Computed values

Formula, System, Method, Change in potential energy ΔU at t = 16.3 fs [eV], Change in potential energy ΔU at t = 34.3 fs [eV], Change in potential energy ΔU at t = 55.3 fs [eV], Change in potential energy ΔU at t = 85.3 fs [eV], Change in potential energy ΔU at t = 134.8 fs [eV]
"Si(100)-(2×1), with one H on each dimer atom, then modified (added HF: 3.4 per nm²)", "recoil ejection of SiF3 from the surface, kick along the outward normal to the group SiF3 as a whole, which has 1 Si-Si bond to the surface and whose Si lies 1.08 Å below the highest atom, 1.18 nm² cell at 0 K, one trajectory after a recoil of 4.776 eV", r2SCAN molecular dynamics, 0.66, 1.53, 2.42, 3.49, 4.13